Calculations on AgCu8Se6 in R-3 with r2SCAN yield an intensity reflection coefficient at 450 nm of 30 %, an intensity reflection coefficient at 550 nm of 25 %, an intensity reflection coefficient at 633 nm of 22 % and an intensity reflection coefficient at 650 nm of 24 %.